Simulation summary

1. VAgAu4 (space group Pmmm): r2SCAN log moment slope with log volume 0.80, hydrostatic bulk modulus 134 GPa